yttrium oxyfluoride (Pnma), hole-type charge carriers by HSE06 + SOC => S at carrier concentration 1e+18 cm⁻³ and T = 600 K 804 uV/K, S at carrier concentration 1e+19 cm⁻³ and T = 600 K 605 uV/K, S at carrier concentration 1e+20 cm⁻³ and T = 600 K 409 uV/K, S at carrier concentration 1e+21 cm⁻³ and T = 600 K 226 uV/K
silver magnesium rhodium fluoride (AgMgRhF$_6$) (P$\bar{3}$1c), negative charge carriers (e⁻) by r²SCAN + SOC (remark: The electrons are so heavy that they may hop rather than move in bands, which the calculation assumes) => S at carrier concentration 1e+18 cm⁻³ and T = 600 K -838 uV/K, S at carrier concentration 1e+19 cm⁻³ and T = 600 K -640 uV/K, S at carrier concentration 1e+20 cm⁻³ and T = 600 K -441 uV/K, S at carrier concentration 1e+21 cm⁻³ and T = 600 K -242 uV/K
ordered CdTe$_{0.5}$Se$_{0.5}$ (P$\bar{4}$m2), hole-type charge carriers by r²SCAN + SOC (remark: The undoped crystal's own electrons and holes change the coefficient by 10 μV/K or more up to 10¹⁸ per cm³ at 900 K, and the second set's often at heavier doping and lower temperature too. Those values hang on the gap, and on giving electrons and holes the same relaxation time. r2SCAN usually makes a gap too narrow. HSE06 gives these bands a gap of 1.11 eV) => S at carrier concentration 1e+18 cm⁻³ and T = 600 K 570 uV/K, S at carrier concentration 1e+19 cm⁻³ and T = 600 K 376 uV/K, S at carrier concentration 1e+20 cm⁻³ and T = 600 K 199 uV/K, S at carrier concentration 1e+21 cm⁻³ and T = 600 K 76 uV/K
ordered In$_{0.25}$Al$_{0.75}$N (Cm), hole-type charge carriers by r²SCAN + SOC => S at carrier concentration 1e+18 cm⁻³ and T = 600 K 710 uV/K, S at carrier concentration 1e+19 cm⁻³ and T = 600 K 512 uV/K, S at carrier concentration 1e+20 cm⁻³ and T = 600 K 314 uV/K, S at carrier concentration 1e+21 cm⁻³ and T = 600 K 130 uV/K
ordered GeTe$_{0.25}$Se$_{0.75}$ (Pmn2$_1$), negative charge carriers (e⁻) by r²SCAN + SOC (remark: The undoped crystal's own electrons and holes change the coefficient by 10 μV/K or more up to 10¹⁸ per cm³ at 600 K and up to 10¹⁹ at 900 K, and the second set's often at heavier doping and lower temperature too. Those values, of which some even have their sign reversed, hang on the gap, and on giving electrons and holes the same relaxation time. r2SCAN usually makes a gap too narrow. HSE06 gives these bands a gap of 0.81 eV) => S at carrier concentration 1e+18 cm⁻³ and T = 600 K -542 uV/K, S at carrier concentration 1e+19 cm⁻³ and T = 600 K -400 uV/K, S at carrier concentration 1e+20 cm⁻³ and T = 600 K -220 uV/K, S at carrier concentration 1e+21 cm⁻³ and T = 600 K -103 uV/K
AgBi(SO4)2 (R-3), electrons by HSE06 + SOC => S at carrier concentration 1e+18 cm⁻³ and T = 600 K -683 uV/K, S at carrier concentration 1e+19 cm⁻³ and T = 600 K -485 uV/K, S at carrier concentration 1e+20 cm⁻³ and T = 600 K -289 uV/K, S at carrier concentration 1e+21 cm⁻³ and T = 600 K -110 uV/K
Ba1 Cu1 La1 Se1 Te2 (Cmcm), hole-type charge carriers by r²SCAN + SOC (remark: The undoped crystal's own electrons and holes change the coefficient by 10 μV/K or more up to 10¹⁸ per cm³ at 900 K, and the second set's often at heavier doping and lower temperature too. Those values hang on the gap, and on giving electrons and holes the same relaxation time. r2SCAN usually makes a gap too narrow. HSE06 gives these bands a gap of 1.22 eV) => S at carrier concentration 1e+18 cm⁻³ and T = 600 K 587 uV/K, S at carrier concentration 1e+19 cm⁻³ and T = 600 K 391 uV/K, S at carrier concentration 1e+20 cm⁻³ and T = 600 K 210 uV/K, S at carrier concentration 1e+21 cm⁻³ and T = 600 K 79 uV/K
yttrium scandium sulfide (Y$_3$ScS$_6$) (P2$_1$/m), hole-type charge carriers by HSE06 + SOC => S at carrier concentration 1e+18 cm⁻³ and T = 600 K 569 uV/K, S at carrier concentration 1e+19 cm⁻³ and T = 600 K 372 uV/K, S at carrier concentration 1e+20 cm⁻³ and T = 600 K 179 uV/K, S at carrier concentration 1e+21 cm⁻³ and T = 600 K 27 uV/K
As1 Mg2 P3 Sn2 (C2), hole-type charge carriers by r²SCAN + SOC => S at carrier concentration 1e+18 cm⁻³ and T = 600 K 638 uV/K, S at carrier concentration 1e+19 cm⁻³ and T = 600 K 442 uV/K, S at carrier concentration 1e+20 cm⁻³ and T = 600 K 259 uV/K, S at carrier concentration 1e+21 cm⁻³ and T = 600 K 114 uV/K
yttrium molybdenum oxide (Y$_6$MoO$_{12}$) (R$\bar{3}$), negative charge carriers (e⁻) by r²SCAN + SOC (remark: The electrons are so heavy that they may hop rather than move in bands, which the calculation assumes) => S at carrier concentration 1e+18 cm⁻³ and T = 600 K -776 uV/K, S at carrier concentration 1e+19 cm⁻³ and T = 600 K -578 uV/K, S at carrier concentration 1e+20 cm⁻³ and T = 600 K -379 uV/K, S at carrier concentration 1e+21 cm⁻³ and T = 600 K -176 uV/K
strontium cadmium antimonide (SrCd$_2$Sb$_2$) (P$\bar{3}$m1), hole-type charge carriers by r²SCAN + SOC (remark: The undoped crystal's own electrons and holes change the coefficient by 10 μV/K or more up to 10¹⁸ per cm³ at 300 K, up to 10¹⁹ at 600 K and up to 10¹⁹ at 900 K, and the second set's often at heavier doping and lower temperature too. Those values, of which some even have their sign reversed, hang on the gap, and on giving electrons and holes the same relaxation time. r2SCAN usually makes a gap too narrow. HSE06 gives these bands a gap of 0.40 eV) => S at carrier concentration 1e+18 cm⁻³ and T = 600 K -70 uV/K, S at carrier concentration 1e+19 cm⁻³ and T = 600 K 202 uV/K, S at carrier concentration 1e+20 cm⁻³ and T = 600 K 135 uV/K
Ag5 F2 O4 P1 (Amm2), hole-type charge carriers by HSE06 + SOC => S at carrier concentration 1e+18 cm⁻³ and T = 600 K 731 uV/K, S at carrier concentration 1e+19 cm⁻³ and T = 600 K 532 uV/K, S at carrier concentration 1e+20 cm⁻³ and T = 600 K 334 uV/K, S at carrier concentration 1e+21 cm⁻³ and T = 600 K 139 uV/K
orthorhombic digallium triselenide (Imm2), hole-type charge carriers by r²SCAN + SOC (remark: The undoped crystal's own electrons and holes change the coefficient by 10 μV/K or more up to 10¹⁸ per cm³ at 900 K, and the second set's often at heavier doping and lower temperature too. Those values hang on the gap, and on giving electrons and holes the same relaxation time. r2SCAN usually makes a gap too narrow. HSE06 gives these bands a gap of 1.61 eV) => S at carrier concentration 1e+18 cm⁻³ and T = 600 K 637 uV/K, S at carrier concentration 1e+19 cm⁻³ and T = 600 K 439 uV/K, S at carrier concentration 1e+20 cm⁻³ and T = 600 K 245 uV/K, S at carrier concentration 1e+21 cm⁻³ and T = 600 K 76 uV/K
2H-WTe2 (P63/mmc), electrons by r²SCAN + SOC (remark: The undoped crystal's own electrons and holes change the coefficient by 10 μV/K or more up to 10¹⁹ per cm³ at 900 K, and the second set's often at heavier doping and lower temperature too. Those values hang on the gap, and on giving electrons and holes the same relaxation time. r2SCAN usually makes a gap too narrow. HSE06 gives these bands a gap of 0.98 eV) => S at carrier concentration 1e+18 cm⁻³ and T = 600 K -677 uV/K, S at carrier concentration 1e+19 cm⁻³ and T = 600 K -485 uV/K, S at carrier concentration 1e+20 cm⁻³ and T = 600 K -290 uV/K, S at carrier concentration 1e+21 cm⁻³ and T = 600 K -113 uV/K
ZnO (F-43m), electrons by HSE06 + SOC => S at carrier concentration 1e+18 cm⁻³ and T = 600 K -404 uV/K, S at carrier concentration 1e+19 cm⁻³ and T = 600 K -213 uV/K, S at carrier concentration 1e+20 cm⁻³ and T = 600 K -71 uV/K
O12 P3 Rb1 Sn2 (R$\bar{3}$), hole-type charge carriers by r²SCAN + SOC (remark: The holes are so heavy that they may hop rather than move in bands, which the calculation assumes) => S at carrier concentration 1e+18 cm⁻³ and T = 600 K 829 uV/K, S at carrier concentration 1e+19 cm⁻³ and T = 600 K 630 uV/K, S at carrier concentration 1e+20 cm⁻³ and T = 600 K 432 uV/K, S at carrier concentration 1e+21 cm⁻³ and T = 600 K 232 uV/K
Ag3 P6 Si3 Sn2 (I$\bar{4}$3m), hole-type charge carriers by HSE06 + SOC => S at carrier concentration 1e+18 cm⁻³ and T = 600 K 78 uV/K, S at carrier concentration 1e+19 cm⁻³ and T = 600 K 433 uV/K, S at carrier concentration 1e+20 cm⁻³ and T = 600 K 284 uV/K, S at carrier concentration 1e+21 cm⁻³ and T = 600 K 71 uV/K
NaBC$_6$H$_3$F$_5$ (P2$_1$), hole-type charge carriers by r²SCAN + SOC => S at carrier concentration 1e+18 cm⁻³ and T = 600 K 794 uV/K, S at carrier concentration 1e+19 cm⁻³ and T = 600 K 596 uV/K, S at carrier concentration 1e+20 cm⁻³ and T = 600 K 397 uV/K, S at carrier concentration 1e+21 cm⁻³ and T = 600 K 199 uV/K
Cd1 Hg2 S1 Te2 (Cmc2$_1$), negative charge carriers (e⁻) by r²SCAN + SOC (remark: The undoped crystal's own electrons and holes change the coefficient by 10 μV/K or more up to 10¹⁸ per cm³ at 600 K and up to 10¹⁹ at 900 K, and the second set's often at heavier doping and lower temperature too. Those values hang on the gap, and on giving electrons and holes the same relaxation time. r2SCAN usually makes a gap too narrow. HSE06 gives these bands a gap of 0.47 eV) => S at carrier concentration 1e+18 cm⁻³ and T = 600 K -118 uV/K, S at carrier concentration 1e+19 cm⁻³ and T = 600 K -78 uV/K
Ba1 Ga1 O5 Sb1 (C2/c), negative charge carriers (e⁻) by r²SCAN + SOC => S at carrier concentration 1e+18 cm⁻³ and T = 600 K -446 uV/K, S at carrier concentration 1e+19 cm⁻³ and T = 600 K -252 uV/K, S at carrier concentration 1e+20 cm⁻³ and T = 600 K -93 uV/K
Ge1 Hf3 O8 (P$\bar{4}$3m), hole-type charge carriers by HSE06 + SOC => S at carrier concentration 1e+18 cm⁻³ and T = 600 K 894 uV/K, S at carrier concentration 1e+19 cm⁻³ and T = 600 K 696 uV/K, S at carrier concentration 1e+20 cm⁻³ and T = 600 K 498 uV/K, S at carrier concentration 1e+21 cm⁻³ and T = 600 K 298 uV/K
PrOBr (P4/nmm), holes by HSE06 => S at carrier concentration 1e+18 cm⁻³ and T = 600 K 792 uV/K, S at carrier concentration 1e+19 cm⁻³ and T = 600 K 594 uV/K, S at carrier concentration 1e+20 cm⁻³ and T = 600 K 396 uV/K, S at carrier concentration 1e+21 cm⁻³ and T = 600 K 200 uV/K
silver copper indium telluride (AgCuIn$_2$Te$_4$) (I$\bar{4}$2m), negative charge carriers (e⁻) by HSE06 + SOC => S at carrier concentration 1e+18 cm⁻³ and T = 600 K -316 uV/K, S at carrier concentration 1e+19 cm⁻³ and T = 600 K -182 uV/K, S at carrier concentration 1e+20 cm⁻³ and T = 600 K -95 uV/K
Li2O (Fm-3m), electrons by HSE06 + SOC => S at carrier concentration 1e+18 cm⁻³ and T = 600 K -594 uV/K, S at carrier concentration 1e+19 cm⁻³ and T = 600 K -397 uV/K, S at carrier concentration 1e+20 cm⁻³ and T = 600 K -207 uV/K, S at carrier concentration 1e+21 cm⁻³ and T = 600 K -66 uV/K
Ge1 Sb1 Te3 (R$\bar{3}$), hole-type charge carriers by r²SCAN + SOC (remark: The undoped crystal's own electrons and holes change the coefficient by 10 μV/K or more up to 10¹⁸ per cm³ at 300 K, up to 10¹⁹ at 600 K and up to 10²⁰ at 900 K, and the second set's often at heavier doping and lower temperature too. Those values, of which some even have their sign reversed, hang on the gap, and on giving electrons and holes the same relaxation time. r2SCAN usually makes a gap too narrow. HSE06 gives these bands a gap of 0.34 eV) => S at carrier concentration 1e+18 cm⁻³ and T = 600 K -11 uV/K, S at carrier concentration 1e+19 cm⁻³ and T = 600 K 328 uV/K, S at carrier concentration 1e+20 cm⁻³ and T = 600 K 204 uV/K, S at carrier concentration 1e+21 cm⁻³ and T = 600 K 56 uV/K
Ag1 S1 Sr1 Te2 Y1 (Cmcm), hole-type charge carriers by HSE06 + SOC => S at carrier concentration 1e+18 cm⁻³ and T = 600 K 561 uV/K, S at carrier concentration 1e+19 cm⁻³ and T = 600 K 366 uV/K, S at carrier concentration 1e+20 cm⁻³ and T = 600 K 185 uV/K, S at carrier concentration 1e+21 cm⁻³ and T = 600 K 47 uV/K
cesium silver antimony chloride double perovskite, negative charge carriers (e⁻) by HSE06 + SOC => S at carrier concentration 1e+18 cm⁻³ and T = 600 K -577 uV/K, S at carrier concentration 1e+19 cm⁻³ and T = 600 K -379 uV/K, S at carrier concentration 1e+20 cm⁻³ and T = 600 K -191 uV/K, S at carrier concentration 1e+21 cm⁻³ and T = 600 K -54 uV/K
Ca5 N6 Si2 (C2/m), negative charge carriers (e⁻) by HSE06 + SOC => S at carrier concentration 1e+18 cm⁻³ and T = 600 K -649 uV/K, S at carrier concentration 1e+19 cm⁻³ and T = 600 K -451 uV/K, S at carrier concentration 1e+20 cm⁻³ and T = 600 K -256 uV/K, S at carrier concentration 1e+21 cm⁻³ and T = 600 K -91 uV/K
Al1 Ga1 Se1 Te3 Zn1 (P1), negative charge carriers (e⁻) by HSE06 + SOC => S at carrier concentration 1e+18 cm⁻³ and T = 600 K -506 uV/K, S at carrier concentration 1e+19 cm⁻³ and T = 600 K -314 uV/K, S at carrier concentration 1e+20 cm⁻³ and T = 600 K -159 uV/K, S at carrier concentration 1e+21 cm⁻³ and T = 600 K -69 uV/K
Ca1 Se1 Sr1 Te1 (R3m), hole-type charge carriers by HSE06 + SOC => S at carrier concentration 1e+18 cm⁻³ and T = 600 K 503 uV/K, S at carrier concentration 1e+19 cm⁻³ and T = 600 K 310 uV/K, S at carrier concentration 1e+20 cm⁻³ and T = 600 K 150 uV/K, S at carrier concentration 1e+21 cm⁻³ and T = 600 K 59 uV/K
rutile MgF2 (P42/mnm), holes by HSE06 + SOC => S at carrier concentration 1e+18 cm⁻³ and T = 600 K 736 uV/K, S at carrier concentration 1e+19 cm⁻³ and T = 600 K 538 uV/K, S at carrier concentration 1e+20 cm⁻³ and T = 600 K 342 uV/K, S at carrier concentration 1e+21 cm⁻³ and T = 600 K 166 uV/K
defect chalcopyrite zinc thiogallate, hole-type charge carriers by r²SCAN + SOC => S at carrier concentration 1e+18 cm⁻³ and T = 600 K 742 uV/K, S at carrier concentration 1e+19 cm⁻³ and T = 600 K 544 uV/K, S at carrier concentration 1e+20 cm⁻³ and T = 600 K 348 uV/K, S at carrier concentration 1e+21 cm⁻³ and T = 600 K 166 uV/K